| Formula | Symmetry | Case | Functional | Result | experiment |
|---|---|---|---|---|---|
| Si7Ge | P-43m, cubic | +2.4% biaxial strain in (001), no Poisson relaxation | GGA-PBEsol | computed band gap 0.25 eV | - |
| In2Al2AsSb3 | Pmm2 | - | PET-OMAD-S (machine-learned potential) | volume 30.0 Å³/atom | - |
| Ti2PbSrO6 | Fm-3m, cubic | -0.75% strain applied along the [111] axis | GGA-PBE | energy relative to the unstrained cell 0.633 meV/atom; uniaxial stress, positive in tension -1.955 GPa | - |
| AlGaN2 | P3m1, trigonal | +2% strain applied along the [0001] axis | GGA-PBEsol | energy relative to the unstrained cell 4.603 meV/atom; uniaxial stress, positive in tension 6.915 GPa | - |
| Sr2TiRuO6 | I4/m | - | GGA-PBE | density of states within about 0.2 eV of the Fermi level 0.594 states/eV per atom | - |
| GdLiOS | P4/nmm, tetragonal | +0.5% equibiaxial strain in (001) | GGA-PBE | largest spin moment on one atom 6.771 μB; energy relative to the unstrained cell 0.317 meV/atom; mean in-plane stress, positive in tension 0.824 GPa | - |
| Sn2PtSe6 | P-3m1 | at 6 GPa | rev-vdW-DF2 | computed band gap 0.00 eV | - |
| HfZrS4 | - | sheet | MS2 | computed smallest direct gap 1.567 eV | - |
| CrCuNa6F12 | R-3, rhombohedral | - | PBE+U | net magnetic moment 0.25 μB/atom | - |
| MoHfN2 | P-6m2, hexagonal | +1% equibiaxial strain in (0001) | GGA-PBEsol | lattice constant a 3.005 Å; lattice constant c 5.468 Å; density 11.74 g/cm³; mean distance to the nearest neighbour 2.188 Å; shortest distance from Mo to its first shell of neighbours 2.168 Å; longest distance from Mo to its first shell of neighbours 2.168 Å | - |
| Bi2Mg2Ca | P-3m1, trigonal | -4.5% [11-20] uniaxial strain, lateral dimensions fixed | SevenNet-0 (machine-learned potential) | lowest optical phonon at the zone centre (negative if imaginary) 49.69 cm⁻¹ | - |
| β-SnS | Cmcm, orthorhombic | - | rev-vdW-DF2 | computed band gap 0.33 eV | SnS (Pnma): band gap 1.08 eV (300 K, optical absorption) |
| Cu2TiSc | P4/mmm, tetragonal | -1.2% equibiaxial strain in (001) | GGA-PBEsol | strain normal to the (001) plane 1.347 % | - |
| Ta2Si4C5 | R-3m | at 4.5 GPa | GGA-PBEsol | density of states within about 0.4 eV of the Fermi level 0.177 states/eV per atom | - |
| Al3Cu2Pt | Fmm2, orthorhombic | - | MACE-MPA-0 (machine-learned potential) | lowest optical phonon at the zone centre (negative if imaginary) 35.92 cm⁻¹ | - |
| HfTi3O8 | C2/m | +2.4% biaxial strain in the (001) plane | HSE | computed smallest direct gap 3.304 eV | - |